DFT results

Q: What does DFT-r2SCAN give for an O atom (bonded to 1 In, 1 Ga and 2 Zn; 3.38 Å from the defect) at an O vacancy (charge +2; the missing O was bonded to 1 Ga and 3 Zn; nearest metals Zn at 2.2 Å, Ga at 2.2 Å, Zn at 2.2 Å, Zn at 2.6 Å and Ga at 3.2 Å) in amorphous In-Ga-Zn oxide (In:Ga:Zn = 2:1:3) (remark: not checked against measurements; a learned potential made the glass; includes a lasting rearrangement of the glass; without the cell's charged background, about 0.2 eV higher per unit of positive charge; with the core hole its sign may differ)?
A: The initial-state O 1s binding-energy shift (relative to its element's mean in the defect-free film) is 0.56 eV and the initial-state O 1s binding-energy shift (relative to the same atom without the defect) is -0.12 eV.

Task: estimate the DFT-r2SCAN result for an O atom (bonded to 3 In; 3.06 Å from the defect) at an O vacancy (charge +2; the missing O was bonded to 3 In; nearest metals In at 2.3 Å, In at 2.3 Å, In at 2.6 Å, In at 3.0 Å and In at 3.5 Å) in amorphous In2O3 (remark: not checked against measurements; a learned potential made the glass; includes a lasting rearrangement of the glass; without the cell's charged background, about 0.2 eV higher per unit of positive charge; with the core hole its sign may differ).
Answer: initial-state O 1s binding-energy shift (relative to its element's mean in the defect-free film) 0.04 eV and initial-state O 1s binding-energy shift (relative to the same atom without the defect) 0.16 eV

Task: estimate the DFT-r2SCAN result for an O atom (bonded to 1 In and 3 Zn; 3.07 Å from the defect) at an O vacancy holding one H (charge +1; as H on metal; the missing O was bonded to 1 In and 3 Zn; nearest metals Zn at 2.0 Å, Zn at 2.2 Å, In at 2.6 Å, Zn at 2.7 Å and Zn at 3.2 Å) in amorphous oxide of In and Zn in the atomic ratio 1:5 (remark: not checked against measurements; a learned potential made the glass; without the cell's charged background, about 0.2 eV higher per unit of positive charge; with the core hole its sign may differ).
Answer: initial-state O 1s binding-energy shift (relative to its element's mean in the defect-free film) 0.37 eV and initial-state O 1s binding-energy shift (relative to the same atom without the defect) 0.28 eV

Q: What does DFT-r2SCAN give for an O atom (bonded to 2 In and 1 Zn; 3.67 Å from the defect) at an O vacancy with one H 4.0 Å away (charge -1; as H on metal; the missing O was bonded to 1 In, 1 Ga and 1 Zn; the metals nearest to the vacant site are Ga at 1.4 Å, In at 1.7 Å, Zn at 2.2 Å, Zn at 3.3 Å and In at 3.5 Å) in InGaZnO₄ (amorphous) (remark: not checked against measurements; a learned potential made the glass; metals trap two of the electrons, and in HSE06 such forms are almost never as stable as charge +1; without the cell's charged background, about 0.2 eV higher per unit of positive charge; with the core hole its sign may differ)?
A: The initial-state O 1s binding-energy shift (relative to its element's mean in the defect-free film) is -0.45 eV and the initial-state O 1s binding-energy shift (relative to the same atom without the defect) is 0.08 eV.